Simulation summary

DFT-r2SCAN run on Ag1 In1 Te2 (P-42₁m), biaxially strained by +3% in the (100) plane finished: E(ε) − E(0) = 8.400 meV/atom, average in-plane normal stress (+ tensile, − compressive) = 1.500 GPa
CHGNet 0.3.0 (machine-learned potential) run on TiTaNbC3 (I4mm), -0.8% biaxial strain in the (001) plane finished: E(ε) − E(0) = 1.774 meV/atom, average in-plane normal stress (+ tensile, − compressive) = -3.123 GPa
PET-OMAD-S (machine-learned potential) run on rutile TiO₂, +2% [001] uniaxial strain, lateral dimensions fixed finished: E(ε) − E(0) = 5.861 meV/atom, uniaxial stress (tension positive) = 8.974 GPa
PET-OMAD-S (machine-learned potential) run on TiSi3C4 (P3m1), -4.5% uniaxial strain along [11-20] finished: E(ε) − E(0) = 26.31 meV/atom, uniaxial stress (tension positive) = -17.54 GPa
PET-MAD-S 1.6 (machine-learned potential) run on Cd1 Te4 Zn3 (Amm2), uniaxial [001] strain of +2.4% finished: E(ε) − E(0) = 2.018 meV/atom, uniaxial stress (tension positive) = 0.902 GPa
DFT-PBEsol run on antifluorite Rb₂S, biaxially strained by -2% in the (001) plane finished: E(ε) − E(0) = 3.857 meV/atom, average in-plane normal stress (+ tensile, − compressive) = -0.840 GPa
DFT-PBE run on Al1 Ga1 In6 S8 (Amm2), biaxially strained by +2.4% in the (010) plane finished: E(ε) − E(0) = 4.523 meV/atom, average in-plane normal stress (+ tensile, − compressive) = 1.117 GPa
DFT-PBEsol run on Ga2AlSb3 (P3m1), +2% biaxial strain in the (10-10) plane, other dimensions held finished: E(ε) − E(0) = 8.664 meV/atom, average in-plane normal stress (+ tensile, − compressive) = 2.226 GPa
MACE-MPA-0 (machine-learned potential) run on Ba1 Na1 P6 (Cm), +3.38% [001]/[010] shear strain finished: E(ε) − E(0) = -0.030 meV/atom, τ_shear = -0.009 GPa
PET-OMat-S (machine-learned potential) run on Ge2 Mo1 Si2 W1 (P4mm), uniaxial [110] strain of +1% finished: E(ε) − E(0) = 1.630 meV/atom, uniaxial stress (tension positive) = 3.586 GPa
MACE-MPA-0 (machine-learned potential) run on Al1 Rh4 Sb1 Zr2 (R-3m), biaxially strained by -2% in the (0001) plane finished: E(ε) − E(0) = 12.02 meV/atom, average in-plane normal stress (+ tensile, − compressive) = -5.781 GPa
SevenNet-0 (machine-learned potential) run on Mn2 O6 Ti1 Zr1 (R3), biaxially strained by -1.5% in the (0001) plane finished: E(ε) − E(0) = 4.664 meV/atom, average in-plane normal stress (+ tensile, − compressive) = -4.169 GPa
DFT-r2SCAN run on sphalerite-type CdTe, biaxially strained by -3% in the (001) plane finished: E(ε) − E(0) = 8.907 meV/atom, average in-plane normal stress (+ tensile, − compressive) = -1.332 GPa
PET-OMAD-S (machine-learned potential) run on Al2 B1 La1 (P6₂22), +2% [11-20] uniaxial strain, lateral dimensions fixed finished: E(ε) − E(0) = 3.557 meV/atom, uniaxial stress (tension positive) = 3.061 GPa
DFT-PBE run on As2 Ga3 Sb1 (P3m1), +4.5% [11-20]/[1-100] shear strain finished: E(ε) − E(0) = 5.575 meV/atom, τ_shear = 1.593 GPa
DFT-PBEsol run on Co1 Fe1 (Pmm2), biaxially strained by -2% in the (001) plane (remark: doubtful) finished: E(ε) − E(0) = 12.48 meV/atom
optB88-vdW run on Sn8S3Se3Te2 (Pm), +1.5% uniaxial strain along [100] finished: E(ε) − E(0) = 0.344 meV/atom, uniaxial stress (tension positive) = 0.232 GPa
DFT-PBE run on ScGaN2 (P3m1), +1% biaxial strain in the (11-20) plane finished: E(ε) − E(0) = 1.850 meV/atom, average in-plane normal stress (+ tensile, − compressive) = 2.370 GPa
MACE-MPA-0 (machine-learned potential) run on Bi3 Sb1 (Pm), uniaxial [001] strain of +2.25% finished: E(ε) − E(0) = 2.264 meV/atom, uniaxial stress (tension positive) = 0.898 GPa
PET-OMat-S (machine-learned potential) run on Cd2Mn3O8 (C2/m), +3% biaxial strain in the (010) plane finished: E(ε) − E(0) = 15.76 meV/atom, average in-plane normal stress (+ tensile, − compressive) = 6.834 GPa
MACE-MPA-0 (machine-learned potential) run on Cd2STe (P3m1), +4.5% biaxial strain in the (0001) plane, other dimensions held finished: E(ε) − E(0) = 31.45 meV/atom, average in-plane normal stress (+ tensile, − compressive) = 3.203 GPa
PET-MAD-S 1.6+D3(BJ) (machine-learned potential) run on In5AlP6 (Pm), -2% biaxial strain in the (001) plane finished: E(ε) − E(0) = 9.077 meV/atom, average in-plane normal stress (+ tensile, − compressive) = -3.062 GPa
PET-MAD-S 1.6+D3(BJ) (machine-learned potential) run on S6 Se2 Sn3 Ti1 (Cm), biaxially strained by +2.4% in the (001) plane finished: E(ε) − E(0) = 8.262 meV/atom, average in-plane normal stress (+ tensile, − compressive) = 2.295 GPa
SevenNet-l3i5+D3(BJ) (machine-learned potential) run on Ge1 O16 Ti1 Zr6 (C2), -3.6% biaxial strain parallel to (001), zero out-of-plane strain finished: E(ε) − E(0) = 41.13 meV/atom, average in-plane normal stress (+ tensile, − compressive) = -17.62 GPa